Simulation summary

We ran r2SCAN on La2CoIr4As3 (P-4m2) and found that its E_f is -0.79 eV per atom. When RaSr₂S₃ (P3̄m1) is calculated with r2SCAN+rVV10, the E_f is -2.40 eV per atom. We ran r2SCAN on LaMnNiP₂ (I4̄m2) and found that its E_f is -1.04 eV per atom. When Sc₃PtN (Cmcm) is calculated with r2SCAN, the E_f is -1.40 eV per atom. We ran r2SCAN+rVV10 on C₂₀H₁₄BrClN₂O₂ (P1̄) and found that its E_f is -0.07 eV per atom. When YSc₂Al₃ (P4/mmm) is calculated with r2SCAN, the E_f is -0.46 eV per atom. When CeAgBr₄ (P2/m) is calculated with r2SCAN+rVV10, the E_f is -1.50 eV per atom. We ran r2SCAN on AgAu₂In₂ (P4/mbm) and found that its E_f is -0.12 eV per atom.